First-principles data

| Formula | Space group | Method | Rigidity modulus [GPa] | Elastic modulus (E) [GPa] | Poisson ratio (ν) | D_calc [g/cm³] | Bulk modulus of elasticity [GPa] | Universal anisotropy index (5G_V/G_R + K_V/K_R − 6) |
|---|---|---|---|---|---|---|---|---|
| Ba₂SbO₂Se₂ | I4/mmm | DFT-r2SCAN | 30.2 | 76.8 | 0.27 | 5.99 | 52.1 | 2.0 |
| C₂₀H₂₀S₂ | P-1 | r2SCAN+rVV10 | 4.0 | 10.7 | 0.35 | 1.37 | 10.3 | 14 |
| MgCdTeSe | Cc | r2SCAN+rVV10 | 14.5 | 39.3 | 0.36 | 4.69 | 45.8 | 1.1 |
| InSb2S4F | C2/m | r2SCAN+rVV10 | 18.8 | 46.8 | 0.25 | 4.61 | 24.6 | 3.3 |